When few-layer MoS2 (N = 6) with AbA BcB AbA CaC AbA BcB stacking (stacking sequence read from the bottom up, capital letters denote anions) is calculated with r2SCAN+rVV10 (remark: not checked against measurements), the interlayer binding energy per interface is 22.18 meV/Å^2.